{"formula": "VKF4", "sg": "Cmcm", "xc": "r2SCAN+U", "computed electronic band gap [eV]": 1.7}
{"formula": "tin dichloride", "sg": "P3", "xc": "optB86b-vdW", "ΔHf [eV atom⁻¹]": -1.2, "observed": "SnCl2 (Pnma): formation enthalpy = -328 kJ/mol (298 K)"}
{"formula": "(C5H6S4Br)2(Br2)(Br3)2", "sg": "P-1", "xc": "r2SCAN+D4", "computed electronic band gap [eV]": 1.4}
{"formula": "Pt2CaNaAs2", "sg": "Pmc21", "xc": "r²SCAN", "atomic volume [Å³/atom]": 21}
{"formula": "CrGa3Cd2O8", "sg": "R-3m", "xc": "r2SCAN+U", "net magnetic moment μ [μB/atom]": 0.0}
{"formula": "Y2ZnTlBi", "sg": "R3m", "xc": "r²SCAN", "net magnetic moment μ [μB/atom]": 0.0}
{"formula": "Fe4Ag2Se2S5", "sg": "C2", "xc": "r²SCAN", "D_calc [g/cc]": 4.42, "formation energy ΔEcp relative to the most competing phases [meV atom⁻¹]": 32, "E_coh per atom [eV atom⁻¹]": 3.82}
{"formula": "CdGaAlS4", "sg": "I-4", "xc": "HSEsol", "atomic volume [Å³/atom]": 22}
{"formula": "TmNiBeSi", "sg": "Cmc21", "xc": "GGA-PBE", "D_calc [g/cc]": 7.38, "density of states at the Fermi energy [per eV per atom]": 0.35}
{"formula": "FeCo2NiSe4", "sg": "I-42m", "xc": "r²SCAN", "remark": "the magnetic order is undecided", "max. atomic moment [Bohr magnetons]": 3.00, "saturation magnetic polarisation Js [T]": 0.14, "spin polarization ratio at the Fermi energy (absolute value) [%]": 87, "E(lowest non-FM order) − E(FM) [meV per magnetic atom]": -125.9}
{"formula": "Fe3NaCs2As4", "sg": "Ibam", "xc": "r²SCAN", "atomic volume [Å³/atom]": 27}
{"formula": "LaScB2O6", "sg": "R-3c", "xc": "r²SCAN", "static dielectric constant ε0": 13}